First-principles data

According to r²SCAN, a Ga atom (bonded to 4 O; 1.81 Å from the defect) at an O vacancy (charge +2; the missing O was bonded to 2 Ga and 1 Zn; nearest metals Ga at 1.8 Å, Zn at 2.4 Å, Ga at 2.5 Å, Ga at 3.2 Å and Ga at 3.5 Å) in amorphous Ga-Zn-O with Ga:Zn = 5:1 (remark: not checked against measurements; a learned potential made the glass; without the cell's charged background, about 0.2 eV higher per unit of positive charge; with the core hole its sign may differ) has an initial-state Ga 1s binding-energy shift (relative to its element's mean in the defect-free film) of 0.68 eV and an initial-state Ga 1s binding-energy shift (relative to the same atom without the defect) of 0.45 eV.